First-principles data

crystal & method & result \\
\hline
CdS0.375Te0.625/CdTe on CdTe(001) & HSE06 with spin–orbit coupling & CBM of CdTe relative to CdS$_{0.375}$Te$_{0.625}$ 0.295 eV; VBM of CdS$_{0.375}$Te$_{0.625}$ relative to CdTe -0.123 eV; computed band gap of CdS$_{0.375}$Te$_{0.625}$ 1.09 eV; computed band gap of CdTe 1.27 eV \\
GaAs$_{0.1875}$P$_{0.8125}$–GaAs heterointerface, pseudomorphic on GaP$_{0.875}$Sb$_{0.125}$(110) & HSE06 with spin–orbit coupling & CBM of GaAs relative to GaAs$_{0.1875}$P$_{0.8125}$ -0.116 eV; VBM of GaAs$_{0.1875}$P$_{0.8125}$ relative to GaAs -0.531 eV; computed band gap of GaAs$_{0.1875}$P$_{0.8125}$ 2.09 eV; computed band gap of GaAs 1.45 eV \\